PBE gives tetragonal RuFeCr2N in P4/mmm (at 1.5 GPa) a cell volume per atom of 10.8 Å³/atom.